Formula & Symmetry & Case & Method & Remark & PAW-sphere p spin population of the atom [electrons] \\
\hline
monoclinic ZrO$_{2}$ & P2$_{1}$/c, #14 & germanium atom occupying a zirconium lattice site next to a silicon atom occupying a zirconium lattice site, charge -1, spin 1/2, about C1 symmetry, nucleus: O with 3 Zr at 2.12 to 2.19 Å, 2.57 Å from the atom with the most spin & HSE06 & this charge is never the stable one & 0.065 \\
monoclinic HfO$_{2}$ & - & aluminum atom occupying a hafnium lattice site next to a silicon atom occupying a hafnium lattice site, charge 0, spin 1/2, about C1 symmetry, nucleus: O with 1 Si at 1.66 Å and 2 Hf at 2.19 to 2.71 Å, 2.13 Å from the atom with the most spin & HSE06 & a lower, rearranged state exists & 0.310 \\
α-Al2O3 & R-3c & C on O's site next to F on O's site, charge 0, spin 1/2, about C1 symmetry, nucleus: O with 4 Al at 1.82 to 1.98 Å, 2.78 Å from the atom with the most spin & HSE06 & - & 0.023 \\